Calculated properties

GGA-PBE gives Bi substituting for Si in FeB-type TiSi in Pnma (1 in 16) a lattice constant a of 6.591 Å, a b-axis length of 3.695 Å, a lattice parameter c of 5.051 Å, a doped-site bond distance d_avg, averaged over the 9 nearest neighbours of 2.760 Å and an atomic volume change ΔΩ/Ω0 of 3.143 %.

GGA-PBEsol gives neutral interstitial indium (Inᵢ) in GaIn₅P₆ in P3m1, trigonal (36-site supercell) a maximum atomic displacement in the host lattice of 2.687 Å.

PBE+D3(BJ) predicts that a neutral Cu interstitial in InGaO3 in Cm (30-atom cell, from the pure elements) (remark: doubtful: it includes the strain energy of another functional's geometry) has a defect formation energy of 2.72 eV.

GGA-PBE gives Zr₂CN in R3̄m, rhombohedral a density of states N(E) averaged over approximately EF ± 0.2 eV of 0.249 states/eV per atom and an avg. Fermi velocity vF of 8.271 10⁵ m/s.

MEAM (force field) predicts that PdNi3 in P21/m has an atomic volume of 12.0 Å³ per atom.

revPBE+D3(BJ) predicts that Cd₅S₃Se₂ in Cm, monoclinic (remark: doubtful: it includes the strain energy of another functional's geometry) has a ΔHf of -0.65 eV per atom.

PW91 gives bcc Fe in Im-3m a density of states N(E) averaged over approximately EF ± 0.4 eV of 0.927 states/eV per atom, a spin polarization near EF of 35.11 % and a maximum site-projected spin moment of 2.112 Bohr magnetons. In the lab, Fe (Im-3m) shows an ordered moment of 2.22 μB (bcc, for Fe, polarised neutron diffraction).

GGA-PBE gives a substitutional lead impurity at the aluminum site (Pb_Al) in AlBN₂ in P3m1, trigonal (substitution level 1/9) a lattice constant a of 2.901 Å, a lattice parameter c of 4.790 Å, a doped-site bond distance d_avg, averaged over the 4 nearest neighbours of 2.140 Å and an atomic volume change ΔΩ/Ω0 of 4.530 %.

HSE06+D3(BJ)-ATM gives RuSc₂LaO₆ in R3, rhombohedral a computed largest energy gap near the Fermi level of 2.377 eV, a computed ε(lowest unoccupied) − ε(highest occupied) of 0.000 eV and a maximum site-projected spin moment of 0.652 Bohr magnetons.

GGA-PBE gives TaTiC₂(101̄0) surface in R3̄m, rhombohedral (t_film = 4.5 Å) (remark: doubtful: it includes the strain energy of another functional's geometry) a specific surface energy of 4.17 J/m².

GGA-PBE gives NbPS(001) surface in Immm, orthorhombic (t_film = 11.9 Å) a specific surface energy of 1.24 J/m².

GGA-PBE gives NiPd(112̄0) surface in R3̄m, rhombohedral (t_film = 5.4 Å) a specific surface energy of 1.70 J/m².

GGA-PBEsol gives a neutral Br vacancy in rock-salt AgBr in Fm-3m (32-atom cell, Ag-rich) a defect formation energy of 0.70 eV.

GGA-PBE predicts that neutral antimony on the gallium site (Sb_Ga) in GaInAsSb in R3m, rhombohedral (52-atom supercell, elemental reference states) (remark: doubtful: it includes the strain energy of another functional's geometry) has a defect formation energy of 1.66 eV.

vdW-DF-C09 predicts that a (100) film of MgSiO₃ (magnesium metasilicate) (about 12 Å thick, orientation given in the ordered crystal's axes, with selenium in place of the outermost oxygen) has an ionization potential (IP) of 4.16 eV.

GGA-PBE predicts that a neutral Si vacancy in 2H-SiC in P63mc (36-atom cell) (remark: doubtful) has a total magnetization of the cell of 0.223 Bohr magnetons and a maximum site-projected spin moment of 0.280 Bohr magnetons.

PET-OMAD-S (machine-learned potential) predicts that Sn₃Si in I4̄2d, tetragonal has a ΔHf of 0.12 eV per atom.

r²SCAN+D3(BJ)-ATM gives GaIn₄P₅ in R3m, rhombohedral a ΔHf of -0.37 eV per atom.

PBE+D3(BJ) gives W2Mo2Se7Te in P3m1 a lattice constant a of 3.304 Å and a lattice parameter c of 25.77 Å.

GGA-PBE gives Nb₃TaSb₄ in Pmm2, orthorhombic a lattice constant a of 3.731 Å, a b-axis length of 3.753 Å and a lattice parameter c of 12.26 Å.

r²SCAN predicts that a substitutional iron impurity at the chromium site (Fe_Cr) in CrSr₃N₃ in P6₃/m, hexagonal (substitution level 1/4) has a density of states N(E) averaged over approximately EF ± 0.4 eV of 0.203 states/eV per atom, a spin polarization near EF of 15.56 %, a total magnetization of the cell of 2.082 Bohr magnetons and a maximum site-projected spin moment of 2.041 Bohr magnetons.

rev-vdW-DF2 predicts that neutral interstitial oxygen (Oᵢ) in Sn₂CdZn₃O₈ in Pm, monoclinic (28-atom supercell, elemental reference states) (remark: doubtful: it includes the strain energy of another functional's geometry) has a defect formation energy of 1.33 eV.

PBE+D3(BJ) predicts that a sheet of InBr3 in C2/m (1 layer) has an electron effective mass of 0.60 mₑ.

r²SCAN predicts that a neutral missing tungsten atom (V_W) in W₂NbCN₂ in P6̄m2, hexagonal (24-site supercell) has a density of states N(E) averaged over approximately EF ± 0.4 eV of 0.213 states/eV per atom.

optB88-vdW predicts that N substituting for Se (site 2 of 3) in W2SSe3 in P3m1 (1 in 12) (remark: doubtful: it includes the strain energy of another functional's geometry) has a substitution energy E_sub of 0.62 eV.

PET-OMAD-S (machine-learned potential) predicts that TlKCl₂(101̄0) surface in P3̄m1, trigonal (t_film = 7.5 Å) has a specific surface energy of 0.14 J/m².

r²SCAN predicts that ferroelectric LiNbO3 in R3c has a computed Eg of 4.00 eV. Experiment gives it an optical gap of 3.81 eV (powder, direct allowed Tauc fit, UV-Visible Tauc plot).

PBEsol+D3 gives beta-gallium(III) oxide(100) surface (t_film = 17.9 Å) (remark: doubtful: it includes the strain energy of another functional's geometry) a specific surface energy of 0.86 J/m².

GGA-PBE predicts that GaIn₅N₆ in P31m, trigonal (remark: doubtful: it includes the strain energy of another functional's geometry) has a ΔHf of 0.04 eV per atom.

GGA-PBE gives Al2PAs in P3m1 a lattice constant a of 3.963 Å and a lattice parameter c of 6.513 Å.

PET-MAD-S 1.6 (machine-learned potential) gives a neutral Ba vacancy in BaPd2As2 in P2/m (30-atom cell, from the pure elements) a defect formation energy of 4.17 eV.

GGA-PBEsol predicts that a substitutional gallium impurity at the aluminum site (Ga_Al) in AlRh₃ in P6₃/mmc, hexagonal (substitution level 1/6) has a density of states N(E) averaged over approximately EF ± 0.4 eV of 0.990 states/eV per atom.